First-principles data

r2SCAN meta-GGA gives the Rh₅Ge₃(101̄1) surface (R3̄m) a vacuum work function of 4.66 eV. r2SCAN meta-GGA gives the CoFeSi₂(201) surface (P2₁) a vacuum work function of 4.90 eV. r2SCAN+rVV10 gives the Sn₂IrNi(120) surface (Pnnm) (no spin) a vacuum work function of 4.44 eV. r2SCAN meta-GGA gives the Bi₄Pb₃Pd₃(041) surface (Cmcm) a vacuum work function of 4.07 eV. r2SCAN meta-GGA gives the Ta₂LuC₃(001) surface (Immm) a vacuum work function of 3.31 eV. r2SCAN+rVV10 gives the (0001) surface of K2Sc6Te9 (P63/mcm) a vacuum work function of 1.07 eV. r2SCAN meta-GGA predicts that the Sc₄SiS₂(023) surface (Cmcm) has a vacuum work function of 3.14 eV. r2SCAN meta-GGA predicts that the Ti₅CN₄(310) surface (I4/m) has a vacuum work function of 2.98 eV. r2SCAN meta-GGA gives the Au₂Hf(211) surface (I4/mmm) a vacuum work function of 4.57 eV. r2SCAN meta-GGA gives the Fe₃Ge(110) surface (Fm3̄m) a vacuum work function of 4.62 eV. r2SCAN meta-GGA gives the VNb₄S₄(100) surface (I4/m) a vacuum work function of 4.09 eV. r2SCAN meta-GGA predicts that the (0001) surface of Ru2Pd (P-3m1) has a vacuum work function of 4.96 eV. r2SCAN+rVV10 predicts that the LuLa₄ON₄(111̄) surface (C2/m) has a vacuum work function of 2.14 eV. r2SCAN meta-GGA gives the W₂TaB₃(131) surface (Cmcm) a vacuum work function of 4.58 eV. r2SCAN meta-GGA gives the (10-11) surface of Zr5As3O (P63/mcm) a vacuum work function of 3.48 eV. r2SCAN meta-GGA gives the Ti₃O(202̄3) surface (P6₂22) a vacuum work function of 3.05 eV.